Computed values

monoclinic InGaZnO4 (IGZO) (space group P2/m), chromium-on-gallium substitution (Cr_Ga), ordered-cation model, N↑ − N↓ equivalent to 2 μB at q = +1 and 3 μB at q = 0 | DD-r2SCAN | mass-weighted atomic displacement between the relaxed +1 and 0 charge states 2.98 amu^½ Å | maximum atomic displacement between charge states +1 and 0 0.20 Å
m-hafnium oxide, hydrogen–strontium complex (H_i–Sr_Hf), net spin moment: 1 μB for charge 0, 0 μB for charge -1 | hybrid DFT (HSE06) (remark: one charge is never the lowest (negative U)) | mass-weighted atomic displacement between the relaxed 0 and -1 charge states 3.64 amu^½ Å | maximum atomic displacement between charge states 0 and -1 0.23 Å
α-quartz silica, silver at an interstitial site (Ag_i), net spin moment: 1 μB for charge +2, 0 μB for charge +1 | HISS | mass-weighted atomic displacement between the relaxed +2 and +1 charge states 2.66 amu^½ Å | maximum atomic displacement between charge states +2 and +1 0.19 Å
baddeleyite (zirconia), germanium-on-zirconium substitution (Ge_Zr), net spin moment: 0 μB for charge 0, 1 μB for charge -1 | DFT (r2SCAN) (remark: one charge is never the lowest (negative U)) | mass-weighted atomic displacement between the relaxed 0 and -1 charge states 4.38 amu^½ Å | maximum atomic displacement between charge states 0 and -1 0.46 Å
alpha-gallium nitride, gallium interstitial (Ga_i), net spin moment: 1 μB for charge +2, 0 μB for charge +1 | HISS | mass-weighted atomic displacement between the relaxed +2 and +1 charge states 6.38 amu^½ Å | maximum atomic displacement between charge states +2 and +1 0.68 Å
β-Si3N4 (space group P63/m), Mg on Si's site next to a vacancy of N, on the N site with 3 Si neighbours at a mean 1.74 Å, net spin 1 μB at charge -2 and 0 μB at charge -3 | hybrid DFT (HSE06) (remark: the pair isn't bound at some charges) | mass-weighted atomic displacement between the relaxed -2 and -3 charge states 1.39 amu^½ Å | maximum atomic displacement between charge states -2 and -3 0.11 Å
alpha-germanium, fluorine–vacancy complex (F_i–V_Ge), net spin moment: 0 μB for charge +1, 1 μB for charge 0 | DFT (r2SCAN) (remark: one charge would lose its carrier to a band) | mass-weighted atomic displacement between the relaxed +1 and 0 charge states 3.23 amu^½ Å | maximum atomic displacement between charge states +1 and 0 0.30 Å
diamond cubic Si (space group Fd-3m), Be on Si's site, net spin 1 μB at charge -1 and 0 μB at charge -2 | HISS | mass-weighted atomic displacement between the relaxed -1 and -2 charge states 1.23 amu^½ Å | maximum atomic displacement between charge states -1 and -2 0.13 Å
4H-SiC (space group P63mc), Mg on Si's site, on the quasi-cubic site of Si, net spin 1 μB at charge -1 and 0 μB at charge -2 | DD-r2SCAN | mass-weighted atomic displacement between the relaxed -1 and -2 charge states 0.78 amu^½ Å | maximum atomic displacement between charge states -1 and -2 0.07 Å
zincblende Si0.5Ge0.5, silicon vacancy (V_Si), ordered alloy, total magnetic moment 1 μB for q = +1 and 0 μB for q = 0 | hybrid DFT (HSE06) (remark: the spin is unsure) | mass-weighted atomic displacement between the relaxed +1 and 0 charge states 5.01 amu^½ Å | maximum atomic displacement between charge states +1 and 0 0.24 Å
sapphire (alumina), iron-on-aluminum substitution (Fe_Al), net spin moment: 3 μB for charge +2, 2 μB for charge +1 | DD-r2SCAN | mass-weighted atomic displacement between the relaxed +2 and +1 charge states 0.86 amu^½ Å | maximum atomic displacement between charge states +2 and +1 0.06 Å
near-interface oxygen vacancy in a-SiO2/a-InGaZnO4, 4.3 Å deep in the a-InGaZnO4 layer measured from interface 2, bonded to 4 Zn | hybrid DFT (HSE06) (remark: one site in one model; one charge is only metastable; the glass itself may hold the carrier; a nearby site is lower; a lower state of another sort isn't counted; includes a wider rearrangement of the stack; not converged with the cell's size; a lower structure may be missing; this method missed its lab check; includes rebonding) | ΔQ between the relaxed geometries of charge states +2 and 0 21.5 amu^½ Å